Calculated properties

[HSE06] wurtzite gallium mononitride (space group No. 186), (F_N + V_Ga) complex, spin magnetic moments of 2 and 1 μB in charge states +1 and 0, respectively (remark: the spin is unsure; such values missed their lab check): relaxation energy (charge +1, from the geometry of charge 0) = 0.50 eV, Huang Rhys factor (charge +1, from the geometry of charge 0) = 12, effective phonon energy (charge +1, along the +1/0 configuration coordinate) = 34 meV, relaxation energy (charge 0, from the geometry of charge +1) = 0.57 eV, Huang Rhys factor (charge 0, from the geometry of charge +1) = 13, effective phonon energy (charge 0, along the +1/0 configuration coordinate) = 37 meV
[HISS] monoclinic HfO2 (space group P21/c), C on O's site, on the O site with 4 Hf neighbours at a mean 2.20 Å, net spin 0 μB at charge 0 and 1 μB at charge -1 (remark: one charge is never the lowest (negative U); a lower electronic state was found; such values missed their lab check): relaxation energy (charge 0, from the geometry of charge -1) = 2.06 eV
[DD-r²SCAN] monoclinic ZrO2 (space group P21/c), Ru on Zr's site, net spin 2 μB at charge 0 and 1 μB at charge -1 (remark: such values missed their lab check): relaxation energy (charge 0, from the geometry of charge -1) = 0.86 eV, Huang Rhys factor (charge 0, from the geometry of charge -1) = 15, effective phonon energy (charge 0, along the 0/-1 configuration coordinate) = 51 meV, relaxation energy (charge -1, from the geometry of charge 0) = 0.89 eV, Huang Rhys factor (charge -1, from the geometry of charge 0) = 15, effective phonon energy (charge -1, along the 0/-1 configuration coordinate) = 51 meV
[HSE06] diamond cubic elemental silicon (space group No. 227), (Sn_Si + V_Si) complex, spin magnetic moments of 2 and 1 μB in charge states 0 and -1, respectively (remark: it has rearranged away from the named sites; the spin is unsure; such values missed their lab check): relaxation energy (charge 0, from the geometry of charge -1) = 0.05 eV, Huang Rhys factor (charge 0, from the geometry of charge -1) = 2.0, effective phonon energy (charge 0, along the 0/-1 configuration coordinate) = 25 meV, relaxation energy (charge -1, from the geometry of charge 0) = 0.05 eV, Huang Rhys factor (charge -1, from the geometry of charge 0) = 2.0, effective phonon energy (charge -1, along the 0/-1 configuration coordinate) = 25 meV
[HISS] low quartz (silicon(IV) oxide), Al_Si center, spin magnetic moments of 2 and 1 μB in charge states +1 and 0, respectively (remark: from an extrapolated curve; such values missed their lab check): relaxation energy (charge +1, from the geometry of charge 0) = 1.31 eV, Huang Rhys factor (charge +1, from the geometry of charge 0) = 26
[HSE06] monoclinic gallium sesquioxide, Li_Ga center, Ga site in a shell of 6 O, mean radius 2.00 Å, charge states -1 and -2 with net moments of 1 μB and 0 μB respectively, the -1 state being metastable (remark: such values missed their lab check): relaxation energy (charge -1, from the geometry of charge -2) = 0.82 eV, Huang Rhys factor (charge -1, from the geometry of charge -2) = 18, effective phonon energy (charge -1, along the -1/-2 configuration coordinate) = 37 meV, relaxation energy (charge -2, from the geometry of charge -1) = 1.25 eV, Huang Rhys factor (charge -2, from the geometry of charge -1) = 26, effective phonon energy (charge -2, along the -1/-2 configuration coordinate) = 43 meV
[DD-r²SCAN] beta-trisilicon tetranitride (space group No. 176), Ag_Si center, spin magnetic moments of 1 and 0 μB in charge states -2 and -3, respectively (remark: such values missed their lab check): relaxation energy (charge -2, from the geometry of charge -3) = 0.69 eV, Huang Rhys factor (charge -2, from the geometry of charge -3) = 13, effective phonon energy (charge -2, along the -2/-3 configuration coordinate) = 42 meV, relaxation energy (charge -3, from the geometry of charge -2) = 0.66 eV, Huang Rhys factor (charge -3, from the geometry of charge -2) = 13, effective phonon energy (charge -3, along the -2/-3 configuration coordinate) = 39 meV
[HISS] α-aluminum(III) oxide, Co_i center, net spin moment: 2 μB for charge +3, 3 μB for charge +2, metastable defect configuration for charge +3 (remark: a lower electronic state was found; such values missed their lab check): relaxation energy (charge +3, from the geometry of charge +2) = 1.46 eV, Huang Rhys factor (charge +3, from the geometry of charge +2) = 18, effective phonon energy (charge +3, along the +3/+2 configuration coordinate) = 75 meV, relaxation energy (charge +2, from the geometry of charge +3) = 1.61 eV, Huang Rhys factor (charge +2, from the geometry of charge +3) = 20, effective phonon energy (charge +2, along the +3/+2 configuration coordinate) = 76 meV
[HSE06] 4H-SiC (space group P63mc), interstitial Ta, net spin 1 μB at charge +4 and 0 μB at charge +3 (remark: the same atoms are lower as another defect; an unsure charge correction; such values missed their lab check): relaxation energy (charge +4, from the geometry of charge +3) = 0.43 eV, Huang Rhys factor (charge +4, from the geometry of charge +3) = 16, effective phonon energy (charge +4, along the +4/+3 configuration coordinate) = 22 meV, relaxation energy (charge +3, from the geometry of charge +4) = 0.49 eV, Huang Rhys factor (charge +3, from the geometry of charge +4) = 17, effective phonon energy (charge +3, along the +4/+3 configuration coordinate) = 24 meV
[r2SCAN] indium gallium zinc oxide (space group No. 10), Ag_Ga center, cation-ordered structure, total magnetic moment 0 μB for q = 0 and 1 μB for q = -1 (remark: such values missed their lab check): relaxation energy (charge 0, from the geometry of charge -1) = 0.68 eV, Huang Rhys factor (charge 0, from the geometry of charge -1) = 14, effective phonon energy (charge 0, along the 0/-1 configuration coordinate) = 40 meV, relaxation energy (charge -1, from the geometry of charge 0) = 0.79 eV, Huang Rhys factor (charge -1, from the geometry of charge 0) = 17, effective phonon energy (charge -1, along the 0/-1 configuration coordinate) = 39 meV